Calculated properties

DFT-HSE06 predicts that the (010) surface of CuSbS in Pnma (5.9 Å film) has a calculated direct gap E<sub>g</sub>,dir of 1.315 eV. WC predicts that Ti5In6 in Immm has a density of states within about 0.4 eV of the Fermi energy of 0.901 states/eV per atom. r2SCAN+D3(BJ) predicts that In2Ga2Se3Te in P1 has a lattice constant a of 3.972 Å, a unit cell dimension b of 6.900 Å and a unit cell dimension c of 8.639 Å. HSE12s predicts that MnAsSe<sub>2</sub>S<sub>2</sub> in P-1, No. 2 has a calculated bandgap of 0.00 eV. BEEF-vdW predicts that PtAuAg<sub>2</sub> in R-3m, No. 166 (remark: doubtful) has a density of states within about 0.4 eV of the Fermi energy of 0.380 states/eV per atom. DFT-PBEsol predicts that PdAuAgIn in I-4m2 has an elastic tensor component C<sub>33</sub> of 163.7 GPa, an elastic tensor component C<sub>44</sub> of 53.73 GPa and a ν<sub>H</sub> of 0.400. DFT-r2SCAN predicts that the (0001) facet of Ta<sub>5</sub>W<sub>2</sub> in R-3m, No. 166 (6.5 Å thick) has a density of states within about 0.2 eV of the Fermi energy of 1.343 states/eV per atom. HSEsol gives the (010) facet of Ag<sub>2</sub>ClBr in Fmm2, No. 42 (11.8 Å thick) (remark: doubtful: it includes the strain energy of another functional's geometry) an E<sub>surf</sub> of 0.09 J/m².